DFT results

Task: estimate the r²SCAN result for the nonpolar orthorhombic Pbcn polymorph of HfO2 in which Ta occupies 3.12% of the metal positions and N occupies 1.56% of the anion positions (relaxed lattice parameters and positions (zero stress), one Hf31TaO63N SQS, no configurational averaging) (remark: not checked against measurements).
Answer: energy relative to the polar Pca21 phase 15.0 meV per formula unit